Calculated properties

crystal & symmetry & theory & result \\
\hline
Al3BN4 & Cm & r2SCAN & density 3.30 g cm⁻³ \\
YPdAg & Cmcm & r2SCAN & optical reflectivity R at 450 nm 34 %; optical reflectivity R at 550 nm 51 %; optical reflectivity R at 633 nm 61 %; optical reflectivity R at 650 nm 62 % \\